{"formula": "Ga2O3 in the amorphous state", "case": "Ga atom (bonded to 4 O; 3.88 Å from the defect) at interstitial H (charge -1; as a hydroxyl; nearest metals Ga at 2.5 Å, Ga at 2.6 Å, Ga at 2.9 Å, Ga at 3.2 Å and Ga at 3.2 Å)", "xc": "LAK on r2SCAN geometries", "remark": "such values missed their lab check; a learned potential made the glass; it may ionize in a larger cell; metals trap two of the electrons", "⁷¹Ga quadrupolar coupling constant C_Q [MHz]": -18.9}
{"formula": "Si impurity at the coincidence interface of (111)-oriented Rh and (0001)-oriented Ti", "case": "substituting on the most compressed Rh site, solute coverage 1 atom/1.00 nm², coincidence of 16:13 surface cells, twist angle 13.9°, in-plane strain in Ti of 1.6% and 1.6%", "xc": "r²SCAN", "remark": "not checked against measurements; an idealized interface, with no sites tried inside the Ti; a lower structure may exist", "solute segregation energy, referenced to a substitutional site in bulk Rh (negative values favour segregation) [eV]": 0.08}
{"formula": "reaction Ni(CH2CHCH2)(Cp)* + H* → Ni(CH2CHCH2)* + CpH* on Ni-terminated δ-Ni2Si(100) (axes b < a < c) precovered with 7.6 H per nm²", "case": "in-plane cell area 1.05 nm²", "xc": "harmonic transition-state theory on rev-vdW-DF2", "remark": "this method missed its lab check on clean surfaces' barriers; the layer rearranges into a higher form than its reference, and a lower one may exist; an adsorbate's ring lies on the surface, and has nearly left its metal; the barrier may be too low, as DFT didn't follow the whole path; DFT didn't follow the whole path; may be too fast, as any rise to the separated fragments isn't counted", "log10 of the forward rate constant in s⁻¹ at 200 °C, per site at unit coverages": 7.8, "log10 of the forward rate constant in s⁻¹ at 300 °C, per site at unit coverages": 8.6, "log10 of the forward rate constant in s⁻¹ at 400 °C, per site at unit coverages": 9.3}
{"formula": "wurtzite GaN", "case": "complex formed by substitutional boron on the gallium site and substitutional phosphorus on the nitrogen site, charge 0, Cs symmetry, local vibrational mode: the 5th highest of 7, in a phonon gap", "xc": "r²SCAN", "remark": "its lab check passed, but had no case like this", "harmonic vibrational frequency [cm-1]": 439, "harmonic LVM frequency for ¹⁰B instead of ¹¹B at the defect B site [cm-1]": 441}
{"formula": "an SnS-type monolayer of Pb2SeTe (Pb and Se above, Pb and Te below)", "case": "relaxed from a polar start", "xc": "GGA-PBEsol", "remark": "not checked against measurements", "valence band maximum with respect to the top-surface vacuum level [eV]": -4.345, "CBM energy referenced to the top-surface vacuum level [eV]": -3.420}
{"formula": "interstitial hydrogen in amorphous indium tin zinc oxide (In:Sn:Zn = 4:1:1)", "case": "model 4 (150 atoms/cell)", "xc": "DD-PBE0 + transition-state theory with r2SCAN prefactors", "remark": "a learned potential made the glass; the activation energy is too high, to judge by measurements on In-Ga-Zn oxides", "log₁₀(D / cm² s⁻¹) in charge state +1 at 100 °C": -17.2, "log₁₀(D / cm² s⁻¹) in charge state +1 at 200 °C": -13.8, "log₁₀(D / cm² s⁻¹) in charge state +1 at 300 °C": -11.6, "log₁₀(D / cm² s⁻¹) in charge state +1 at 400 °C": -10.1}
{"formula": "initially bare amorphous InGaZnO4, then modified (added HF: 6.0 per nm²)", "case": "recoil ejection of F from the surface, kick along the outward normal to the F atom, which has 1 F-Zn and 1 F-In bonds to the surface and lies 0.38 Å below the highest atom, 1.16 nm² cell at 0 K, one trajectory after a recoil of 6.129 eV", "xc": "r2SCAN molecular dynamics", "remark": "the fragment may still share charge with the slab where its flight was stopped; a learned potential made the glass", "atomic-sphere-projected spin magnetic moment of the fluorine at 65.42 fs into the trajectory [μB]": 0.38}
{"formula": "TMS-functionalized α-cristobalite SiO2(101) with 2.4 O-TMS and 2.4 OH per nm²", "case": "C atom (in a molecule with no bond to the surface; bonded to N and 2 C; C-N 1.35 Å, C-C 1.40 to 1.41 Å) of intact adsorbed benzotriazole, at a coverage of 0.61/nm²", "xc": "PBEsol ΔSCF on r2SCAN+rVV10 geometries", "remark": "not checked against measurements; one of several forms of this termination", "core-level C 1s binding-energy shift (relative to C bonded to N and 2 C in gaseous benzotriazole, 1.36, 1.39 and 1.41 Å from its heavy neighbours) [eV]": -0.84}
{"formula": "TiO2 in the anatase structure with 1 Ti vacancy accompanying 4 Ti-site P per 12 formula units", "case": "most stable configuration found, fully relaxed cell, P1 symmetry", "xc": "r2SCAN+rVV10", "remark": "not checked against measurements; the anatase cell is partly reconstructed", "shortest unit-cell edge [angstrom]": 3.503, "second-longest lattice constant [angstrom]": 3.763, "largest lattice constant [angstrom]": 10.321, "volume per f.u. [Å^3]": 33.94, "maximum atomic displacement from ideal positions [angstrom]": 1.81}
{"formula": "zinc-blende CdTe", "sg": "F-43m, No. 216", "case": "aluminum in an interstitial position", "xc": "r2SCAN+rVV10 with HSE06 band edges", "remark": "a lower state may be missing", "most positive stable charge [e]": 3, "lowest stable charge state [e]": 0.00}
{"formula": "amorphous In2O3", "case": "reaction In-O + H2 → In-H + H-O of one molecule with one In-O bond, at one 2.11 Å bond picked as typical, with the attacked In bonded to 5 O, and the leaving O to 4 In at angles of 99°, 117° and 126° to the bond", "xc": "rev-vdW-DF2 on r2SCAN+rVV10 geometries", "remark": "the same calculation in r2SCAN+rVV10 missed its lab check on reaction energies; a learned potential made the glass; other bonds change too; the search is unsure in glasses with a metal; reducing the cations instead may be far more favourable", "energy of the product minus that of the free molecule plus the empty glass [eV]": 1.43}
{"formula": "amorphous In-Zn mixed oxide with a molar In-to-Zn ratio of 1:2", "case": "O atom (neighbours Zn at 2.00 Å (which has 4 O), In at 2.12 Å (5 O), In at 2.17 Å (5 O), In at 2.42 Å (6 O); 2.68 Å from the defect) at an O vacancy (charge +2; the missing O was bonded to 2 In and 2 Zn; nearest metals Zn at 2.2 Å, Zn at 2.7 Å, In at 2.8 Å, In at 3.0 Å and Zn at 3.1 Å), 1 eV broadening applied, energy calibrant: measured ZnO peak", "xc": "r2SCAN with a full core hole", "remark": "such values missed their lab check; a learned potential made the glass", "O K-edge XANES onset energy at σ = 0.25 Mb [eV]": 531.11, "centre of gravity of the oxygen K-edge X-ray absorption spectrum over 528–548 eV [eV]": 538.44, "photon energy of the 1st of 3 absorption maxima at the oxygen K edge [eV]": 532.5, "O K-edge photoabsorption peak location (no. 2 of 3) [eV]": 535.5, "oxygen K-edge NEXAFS peak position (3rd peak out of 3) [eV]": 539.7}
{"formula": "bare anatase TiO2(101)", "case": "C atom (bonded to H, 2 C and Co; one of 5 alike) of intact adsorbed CoCp(CO)2, coverage 0.86 per nm²", "xc": "PBEsol ΔSCF on r2SCAN+rVV10 geometries", "remark": "its lab check passed, but had no case like this", "C 1s binding energy (referenced to the vacuum level of the adsorbate-free surface, calibrated to one measured line) [eV]": 290.53}
{"formula": "Al(CH3)3 on the Al-terminated (110) surface of Al3Ti precovered with 15.0 F/nm²", "case": "in-plane cell area 1.4 nm²", "xc": "r2SCAN+rVV10//rev-vdW-DF2", "remark": "the same calculation in rev-vdW-DF2 missed its lab check on clean surfaces; the surface itself rearranges; an adsorbed state may be short-lived; the layer has a lower arrangement that the search missed; may include a further rebuilding of the surface; it binds differently on the clean surface", "change in E_ads with respect to the pristine surface (positive = less strongly bound) [eV]": 0.20}
{"formula": "second transition state in the aqueous cleavage of the Si-N bond of Si(NH2)F2-NHSiH3 (a cluster model of silicon nitride) by two HF", "case": "3 further explicit waters, etchant at 1 mol/L, its parts already together, associative path; at this point: Si-F forms and H transfer", "xc": "B3LYP-D4/C-PCM", "Si-N bond distance (bond to the leaving group) [angstrom]": 1.731, "magnitude of the imaginary vibrational frequency [cm-1]": 124, "silicon–fluorine separation along the forming bond [angstrom]": 2.446, "angle between the forming bond and the leaving-group bond [deg]": 86}
{"formula": "V_N + 2F defect close to the SiO2/GaN(1-100) interface", "case": "d_int = 0.5 Å (in GaN, from interface #1)", "xc": "HSE", "remark": "one site in one model; the defect moves or rebonds away from this site; includes a wider rearrangement of the stack; not checked against measurements", "binding energy (positive if bound) relative to 2 separate atoms of interstitial F 5.2 Å into the GaN (Fermi level at the VBM of GaN) [eV]": 8.57, "binding energy (positive if bound) relative to 2 separate atoms of interstitial F 5.2 Å into the GaN (Fermi level at mid-gap of GaN) [eV]": 8.57}